NiFeCo6 (Cmmm) was studied in MEAM (force field), where its volume equals 11.2 A^3/atom.
Within hybrid DFT (HSE06), CdZrO3 (Pnma) (at 20 GPa) is found to have a calculated electronic band gap of 4.71 eV.